Crystal & Space group & System & Theory & Remark & Result \\
\hline
SrMgCu10 & Pmmm & neutral Cu vacancy (site 4 of 5), 24-atom cell, from the pure elements & GGA-PBEsol & - & ΔEf 0.7 eV \\
Ca1 Rh2 Y1 & P4/mmm & neutral Ca vacancy (VCa), 32-atom cell, from the pure elements & r2SCAN meta-GGA & - & ΔEf 3.2 eV \\
Nb3Se12I & P4/mnc & - & PET-OMat-S (machine-learned potential) & - & elastic tensor component C44 4.67 GPa; Hill-averaged Poisson ratio 0.266 \\
Co1 Ni3 Rh12 & P4/mmm & - & vdW-DF & doubtful: it includes the strain energy of another functional's geometry & formation energy 0.1 eV per atom \\
Cd1 Mg2 O4 Zn1 & Pm & neutral Mg on the Cd site (MgCd) (site 2 of 2), 32-atom cell & r2SCAN meta-GGA & - & mean outward NN displacement Δr around the defect -0.175 Å; maximum atomic displacement in the host lattice 0.206 Å \\
Ag6AsPSe8 & Pm & - & GW (G0W0 from r²SCAN) & - & computed VBM–CBM gap 1.0 eV \\
Ag2 K2 Se4 Ti1 & C222 & neutral Ti on the Ag site (TiAg) (site 2 of 2), 36-atom cell, from the pure elements & GGA-PBEsol & - & ΔEf -0.5 eV \\
N4 Ta2 Zr1 & Cmcm & neutral Ta on the Zr site (TaZr), 42-atom cell, from the pure elements & OFR2 & doubtful: it includes the strain energy of another functional's geometry & ΔEf 1.9 eV \\